First-principles data

When the (010) surface of LiMgInO₃ (lithium magnesium indium oxide) (Imm2) (6.4 Å thick) is calculated with SCAN, the ionization energy is 5.61 eV.